Simulation summary

AgNi<sub>8</sub>In<sub>3</sub> (R3m, No. 160), (10-10)-plane biaxial strain: +1% by r²SCAN -> lattice constant c 23.93 Å, density 9.492 g/cm³, mean distance to the nearest neighbour 2.526 Å, shortest distance from Ni to its first shell of neighbours 2.390 Å, longest distance from Ni to its first shell of neighbours 2.459 Å, strain normal to the (10-10) plane -1.154 %